Calculated properties

rock salt AlN with Ca on 8.33% of the cation sites and Ti on 8.33% of the cation sites, stress-free, one quasi-random Al40Ca4Ti4N48 cell | r2SCAN+rVV10 | Q_Bader(Al), mean 2.53 e | Q_Bader(Ti), mean 2.10 e | Q_Bader(Ca), mean 1.37 e | Q_Bader(N), mean -2.40 e
Ni_6 cluster on graphene, minimum-energy configuration found, non-reacted with the surface | rev-vdW-DF2 (remark: the same calculation in r2SCAN+rVV10 missed its lab check) | energy per atom to break the cluster up completely into isolated adatoms on the surface 1.30 eV | binding energy of one atom to the rest of the adsorbed cluster, relative to an isolated adatom (positive if bound) 1.76 eV | formation energy per atom relative to the bulk metal 2.03 eV | fragmentation energy into adsorbed clusters of 4 and 2 atoms 2.32 eV | fragmentation energy into adsorbed clusters of 3 and 3 atoms 2.42 eV
surface reaction NH₂N_ads → NH₂_ads + N_ads on single-crystal Mo(110) | RPBE//rev-vdW-DF2 | forward barrier E_a,fwd, referenced to the adsorbed reactant 0.52 eV
amorphous In-Ga-Zn oxide (In:Ga:Zn = 4:1:1), O atom (bonded to 2 In and 2 Ga; 3.66 Å from the defect) at an O vacancy holding one H (charge +1; as H on metal; the missing O was bonded to 2 In, 1 Ga and 1 Zn; nearest metals Ga at 2.0 Å, Zn at 2.2 Å, In at 2.4 Å, In at 2.6 Å and In at 2.8 Å) | r2SCAN (remark: not checked against measurements; a learned potential made the glass; without the cell's charged background, about 0.2 eV higher per unit of positive charge; with the core hole its sign may differ) | O 1s BE shift (initial state only) vs. mean O BE of the defect-free film -0.03 eV | initial-state O 1s core-level shift (CLS) from the same atom's binding energy in the pristine structure 0.08 eV
amorphous Si3N4 with 4.3 NH2 and 4.3 NH per nm² versus amorphous SiO2 with 4.1 OH per nm², initial uptake of trichloro(cyclopentadienyl)hafnium with no inhibitor, precursor at 10 Pa | transition-state theory on ωB97M-V//r2SCAN+rVV10 (no better than guessing on published processes) (remark: r2SCAN+rVV10 missed its lab check on sticking probabilities; first steps on ideal surfaces, not a film's selectivity; one patch of a glass that a learned potential made; the slab has a lower form; this approach missed its lab check on selectivity; uptake on SiO2 may be too low) | base-10 logarithm of the uptake rate on Si₃N₄ normalized to that on SiO₂ at 150 °C 1.9 | base-10 logarithm of the uptake rate on Si₃N₄ normalized to that on SiO₂ at 250 °C 1.9 | base-10 logarithm of the uptake rate on Si₃N₄ normalized to that on SiO₂ at 350 °C 1.4
BN in F-43m, Fe on B's site, neutral, 5 unpaired electrons | r2SCAN | on-site IFC of Fe (isotropic) 34.9 eV/Å²
non-crystalline In–Ga–Zn oxide with [In]:[Ga]:[Zn] = 3:1:2, O atom (bonded to 2 In and 1 Zn; 3.36 Å from the defect) at interstitial H (charge -1; as H on metal; nearest metals Ga at 1.7 Å, In at 1.9 Å, Zn at 2.2 Å, Ga at 3.0 Å and In at 3.4 Å) | r2SCAN (remark: such values missed their lab check; a learned potential made the glass; the structure isn't a minimum in HSE06; usually not the lowest form at this charge) | C_Q (e²qQ/h) of ¹⁷O 4.33 MHz | EFG asymmetry parameter η 0.64
a-SiCN:H (21 at.% H, Si₄₆N₃₂C₂₆H₂₈), reaction Si-N + NH3 → Si-NH2 + H-N of one molecule with one Si-N bond, one representative bond, length 1.86 Å, reacting Si center with 2 N and 2 C neighbors, departing N with 3 Si at 117° and 128° relative to the bond | r2SCAN on r2SCAN+rVV10 geometries (remark: not checked against measurements; the glass is a bond-switching model; other bonds change too; this glass's gap and easiest reactions may be those of defects; counted from a lower form of the glass) | relative energy ΔE of the reactant complex (free gas + empty glass = 0) -0.31 eV
am-SiO₂ with a surface OH concentration of 4.1 per nm², N atom (in C12H31MoN4; bonded to H, 2 C and Mo) of reacted Mo(NtBu)2(NMe2)2 (turned into C12H31MoN4 (with H from the slab, on O)), adsorbed at an areal density of 0.34/nm² | r2SCAN ΔSCF on r2SCAN+rVV10 geometries (remark: not checked against measurements; one small patch, and a learned potential made the glass; the surface is metastable, as it has a lower form; other products may be lower) | core-level N 1s binding-energy shift (relative to N bonded to 2 C and Mo in gaseous Mo(NtBu)2(NMe2)2) 2.11 eV | initial-state part of the N 1s shift (relative to N bonded to 2 C and Mo in gaseous Mo(NtBu)2(NMe2)2) 1.94 eV | final-state (screening) part of the N 1s shift (relative to N bonded to 2 C and Mo in gaseous Mo(NtBu)2(NMe2)2) 0.17 eV
GaP in F-43m, Ge on P's site at the coherent twin boundary on (111), a rotation twin, charge -1, relative to its site in the bulk on the polar fault's lower-energy side | HSE06 on r2SCAN geometries (VASP) (remark: not checked against measurements; uncertain by about 0.005 eV from the potential step across the fault) | E_seg (hexagonal stacking, 1.2 Å from the fault midplane toward the cation face) 0.001 eV | relative defect energy ΔE at a cubic (k) site 2.0 Å from the fault mid-plane towards the anion-polar face 0.003 eV | site energy at 4.3 Å from the fault center toward the cation face (cubic stacking) 0.000 eV
the reaction cyclo[CH2CH2CH2CHCH]* → cyclo[CH2CH2CHCHCH]* + H* on Al-terminated Al3Ti(110) | optB88-vdW//rev-vdW-DF2 (remark: the same calculation in rev-vdW-DF2 missed its lab check) | forward barrier E_a,fwd, referenced to the adsorbed reactant 1.12 eV | energy of the activated complex relative to the reactant in the gas phase 0.54 eV
the reaction C6H6* → cyclo[CCHCHCHCHCH]* + H* on Ir(211) | harmonic transition-state theory on rev-vdW-DF2 (remark: this method missed its lab check on barriers) | log10 of the rate constant of the forward reaction in s⁻¹ at 200 °C 2.3 | log10 of the rate constant of the forward reaction in s⁻¹ at 300 °C 4.3 | log10 of the rate constant of the forward reaction in s⁻¹ at 400 °C 5.7 | log10 of the site-normalized backward rate constant in s⁻¹ at unit coverages, 300 °C 3.8 | log10 of the reactive sticking coefficient at 300 °C 0.0